First-principles data

According to PET-OMat-S (machine-learned potential), W substituting for Zr (site 2 of 2) in LaZr4Se8 [R-3m] (1 in 16) has a substitution energy of 3.8 eV.

At the PBEsol level, Ta-site W (W_Ta) in tetragonal ScGe2TaO8 [I-4] (sublattice concentration 1/4) shows a substitution energy of 3.8 eV.

According to LDA, Bi substituting for Sn in Pb5Sn2Se7 [P-1] (1 in 4) (remark: doubtful: it includes the strain energy of another functional's geometry) has a substitution energy of 0.6 eV.

According to r2SCAN, La substituting for Y (next to 6 S) in Y6Se2S3 [C2/m] (1 in 18) has a substitution energy of -0.2 eV.

At the HSE06 level, Si-site Ni (Ni_Si) in monoclinic LaPdGa2Si [C2] (sublattice concentration 1/5) shows a substitution energy of 0.8 eV.

At the PBEsol level, Se-site P (P_Se) (6-fold site) in hexagonal Nb3Se4 [P6_3/m] (sublattice concentration 1/24) shows a substitution energy of -0.2 eV.

At the SevenNet-0 (machine-learned potential) level, Ge-site Sb (Sb_Ge) (10-fold site) in monoclinic ordered Hf0.25Ti0.75Ge0.5Si1.5 [C2] (sublattice concentration 1/6) shows a substitution energy of 0.8 eV.

At the PET-OMat-S (machine-learned potential) level, Mn-site Mg (Mg_Mn) in tetragonal MnFe2Al [I4/mmm] (sublattice concentration 1/8) shows a substitution energy of 1.1 eV.

According to r2SCAN+SOC, Sn substituting for Sb in Al2AsSb [R-3m] (1 in 13) (remark: doubtful: it includes the strain energy of another functional's geometry) has a substitution energy of 0.3 eV.

According to PET-OMat-S (machine-learned potential), Ge-site P (P_Ge) (site 2 of 5) in triclinic Sn2Ge5 [P-1] (sublattice concentration 1/20) has a substitution energy of 0.4 eV.

At the HSE06 level, Ir substituting for Co in CoGaGe [Pnma] (1 in 8) shows a substitution energy of -0.9 eV.

According to r2SCAN+SOC, As-site Al (Al_As) in a sheet of SnAsTe3 (sublattice concentration 1/7) (remark: doubtful: it includes the strain energy of another functional's geometry) has a substitution energy of -1.3 eV.

According to SCAN+rVV10, Al-site Si (Si_Al) in cubic ZrCu4Al [F-43m] (sublattice concentration 1/4) (remark: doubtful: it includes the strain energy of another functional's geometry) has a substitution energy of 1.2 eV.

According to PBEsol, Sr substituting for Cd in zinc-blende CdS [F-43m] (1 in 16) has a substitution energy of -2.2 eV.

At the LDA level, Nb-site vanadium (site 2 of 5) in tetragonal Nb14MoIn [P4/mmm] (sublattice concentration 1/28) (remark: doubtful: it includes the strain energy of another functional's geometry) shows a substitution energy of 0.4 eV.

At the HSE06 level, In-site Zn (Zn_In) (4-fold site) in rhombohedral In2Ga2N3As [R3m] (sublattice concentration 1/8) (remark: doubtful: it includes the strain energy of another functional's geometry) shows a substitution energy of -0.1 eV.

At the PBEsol+D3 level, Si substituting for N in H6NC2OCl [P21/m] (1 in 4) (remark: doubtful: it includes the strain energy of another functional's geometry) shows a substitution energy of 3.8 eV.

According to LDA, Zn-site C (C_Zn) in zinc orthosilicate-II (sublattice concentration 1/8) (remark: doubtful: it includes the strain energy of another functional's geometry) has a substitution energy of 7.1 eV.

At the MACE-MPA-0 (machine-learned potential) level, Ca-site Na (Na_Ca) in cubic CaPtGe [P2_13] (sublattice concentration 1/8) shows a substitution energy of 1.3 eV.

According to r2SCAN+SOC, Hf substituting for Sr in SrCa2Cu2 [P4/mbm] (1 in 6) (remark: doubtful: it includes the strain energy of another functional's geometry) has a substitution energy of 0.8 eV.

At the PET-MAD-S 1.6 (machine-learned potential) level, Zn-site Cd (Cd_Zn) in hexagonal MgAgZn [P-6m2] (sublattice concentration 1/12) shows a substitution energy of 0.2 eV.

At the MACE-MPA-0 (machine-learned potential) level, Ta substituting for Co in CoPt3 [Pm-3m] (1 in 8) shows a substitution energy of -2.8 eV.

At the mBEEF level, Te-site I (I_Te) in trigonal Pb2SnSe2Te [P-3m1] (sublattice concentration 1/4) shows a substitution energy of 0.4 eV.

At the MACE-MPA-0 (machine-learned potential) level, Al substituting for Sc (site 3 of 4) in YSc7N8 [Pmmm] (1 in 14) shows a substitution energy of 2.5 eV.

At the MACE-MPA-0 (machine-learned potential) level, S-site P (P_S) (site 3 of 4) in hexagonal TaNb2WS8 [P-6m2] (sublattice concentration 1/32) (remark: doubtful: it includes the strain energy of another functional's geometry) shows a substitution energy of 2.2 eV.

At the mBEEF level, Ti-site Fe (Fe_Ti) in cubic Ti3NbN4 [Pm-3m] (sublattice concentration 1/12) (remark: doubtful: it includes the strain energy of another functional's geometry) shows a substitution energy of 3.4 eV.

At the r2SCAN level, Mg-site Be (Be_Mg) in tetragonal ordered Mg0.5Zn0.5SiP2 [I-4] (sublattice concentration 1/5) shows a substitution energy of 0.5 eV.

According to r2SCAN, Cu-site Co (Co_Cu) (site 3 of 6) in monoclinic AgCu2 [Cm] (sublattice concentration 1/24) has a substitution energy of 0.6 eV.

At the PET-OMat-S (machine-learned potential) level, Mn-site Si (Si_Mn) in L12 MnPt3 [Pm-3m] (sublattice concentration 1/8) shows a substitution energy of 0.2 eV.

According to MS-B86bl, Mg-site In (In_Mg) (site 2 of 2) in orthorhombic Mg3Zn4O7 [Imm2] (sublattice concentration 1/6) (remark: doubtful: it includes the strain energy of another functional's geometry) has a substitution energy of 3.5 eV.

At the r2SCAN level, Ge substituting for P in LiHAlPO5 [P-1] (1 in 4) shows a substitution energy of 5.6 eV.

According to HSE06, Ni-site Cu (Cu_Ni) in tetragonal Ti2NiB2 [P4/mbm] (sublattice concentration 1/8) (remark: doubtful: it includes the strain energy of another functional's geometry) has a substitution energy of 1.1 eV.